First-principles data

At the B3LYP-D4/C-PCM level, TS2 of Si–Si bond oxidation by H2O2(aq), SiH2(SiH3)–SiH3 silicon model cluster (4 further explicit waters, etchant at 1 mol/L, multistep oxidation; at this point: Si-O forms, Si-Si breaks and O-O breaks) shows a distance between the central Si and the leaving Si of 2.418 Å, a magnitude of the unstable-mode frequency of 407 1/cm, a Si···O distance for the bond being formed of 2.673 Å and an angle between the forming bond and the leaving-group bond of 43 degrees.
According to G0W0@ωB97X-D3(BJ)//ωB97X-D3(BJ), gaseous InCl(NH2)2 (name: diamidochloroindium) (remark: not checked against measurements) has a negative of the energy of occupied level 2 relative to vacuum, counted from the highest, degenerate levels grouped of 10.3 eV, a negative of the energy of occupied level 3 relative to vacuum, counted from the highest, degenerate levels grouped of 11.2 eV, a negative of the energy of occupied level 4 relative to vacuum, counted from the highest, degenerate levels grouped of 11.4 eV, a negative of the energy of occupied level 5 relative to vacuum, counted from the highest, degenerate levels grouped of 12.1 eV, a negative of the energy of occupied level 6 relative to vacuum, counted from the highest, degenerate levels grouped of 12.9 eV and a negative of the energy of occupied level 7 relative to vacuum, counted from the highest, degenerate levels grouped of 15.1 eV.
According to RPBE//rev-vdW-DF2, CH3* dissociation to CH2* + H* on the RuAl(110) surface exposing both Al and Ru (remark: not checked against measurements) has a ΔE_rxn (species adsorbed separately) of -0.24 eV.
According to PBE0-D3(BJ)/SMD//B3LYP-D4, the aqueous-phase scission of the Si-C linkage by HF with H3O⁺ in the Si(OSiH3)2(OH)-CH3 cluster representing a low-κ organosilicate dielectric (with 3 extra water molecules treated explicitly, 1 mol L⁻¹ preassembled etchant, via an associative pathway) (remark: this method missed its lab check) has an overall free-energy barrier ΔG‡ (25 °C, largest climb from the reactants or any earlier minimum) of 165.3 kJ mol⁻¹ and a decadic logarithm of the Eyring–Polanyi rate per bond in s⁻¹ at 25 °C with the pre-formed etchant complex at 1 mol dm⁻³ of -16.2.
At the ωB97M-V//ωB97X-D3(BJ) level, the gas-phase reaction GaHF2 + H2 → GaH2F + HF shows a κ_Eckart (highest TS, 100 °C) of 2.2, a κ_Eckart (highest TS, 200 °C) of 1.6, a κ_Eckart (highest TS, 300 °C) of 1.4 and a κ_Eckart (highest TS, 400 °C) of 1.3.
According to DFT (r2SCAN), an O atom (bonded to 3 Ga and 1 Zn; to 2 Ga and 1 Zn without the defect; 3.12 Å from the defect) at an O vacancy (charge +2; the missing O was bonded to 2 Ga and 1 Zn; nearest metals Ga at 1.9 Å, Ga at 2.0 Å, Zn at 2.0 Å, Zn at 3.2 Å and Ga at 3.3 Å) in amorphous Ga-Zn mixed oxide with a molar Ga-to-Zn ratio of 2:1 (remark: such values missed their lab check; a learned potential made the glass; includes a lasting rearrangement of the glass) has a ¹⁷O QCC (C_Q) of -2.38 MHz and a quadrupolar asymmetry parameter ηQ of 0.48.
At the LAK on r2SCAN geometries level, an O atom (bonded to 2 Ga and 1 Zn at 1.88 to 1.94 Å) in amorphous Ga-Zn mixed oxide with a molar Ga-to-Zn ratio of 1:1 (pristine, quenched model 5) (remark: such values missed their lab check; a learned potential made the glass) shows a ¹⁷O QCC (C_Q) of 4.58 MHz.
At the HISS + one-dimensional multiphonon theory with HSE06 coupling level, a palladium substitutional on magnesium (PdMg) in MgO (space group Fm-3m) (μ_tot(q = -1) = 1 μB, μ_tot(q = -2) = 0 μB) (remark: depends on where the coupling is taken; such values missed their lab check badly, and real capture can be far faster) shows a direct nonradiative multiphonon electron capture cross section at room temperature, initial charge state -1 of 6e-18 cm².
According to r2SCAN+rVV10, a single Sb adatom on monolayer MoSe2 (remark: this method missed its lab check on barriers) has a hopping barrier along the easiest diffusion direction of 0.019 eV.
According to hybrid DFT (HSE06), an osmium substitutional on gallium (OsGa) in cubic GaAs (defect charge 0, electron spin 1/2, point symmetry close to C_3v) (remark: sensitive to the k-mesh) has a sum of As atomic spin populations of 0.25 electrons, a sum of Ga atomic spin populations of 0.21 electrons and a sum of Os atomic spin populations of 0.54 electrons.
At the optB88-vdW//rev-vdW-DF2 level, the dissociation of adsorbed SiHCl3 into adsorbed SiHCl2 and Cl on the Nb-covered, Si-terminated NbSi2(10-12) surface (16.9 Nb nm⁻²) (1.53 nm² surface supercell) (remark: the same calculation in rev-vdW-DF2 missed its lab check on clean surfaces' barriers; the surface itself rearranges; the layer rearranges into a lower form than its reference; an adsorbed state may be short-lived; it may split as it lands; counts from the reactant's rearranged layer; the layer is metastable; the path may rise further; only an estimate, as no saddle converged; a reactant or product has no intact minimum) shows an Ea from the adsorbed reactant of 0.19 eV.
At the RPBE on rescaled r2SCAN geometries level, a suspended (10-10)-oriented film, 0.71 nm in thickness, of Ta2N (space group P-3m1) (8-layer slab, Ta-terminated on both sides, outermost Ta–Ta interlayer spacing 0.89 Å before relaxation) (remark: not checked against measurements) shows a formation energy per atom relative to the bulk compound at 0 K (chemical potential of excess atoms taken from tantalum metal) of 0.588 eV per atom and an excess energy normalised by nominal surface area (T = 0 K, extra atoms referred to tantalum metal) of 2.46 J m-2.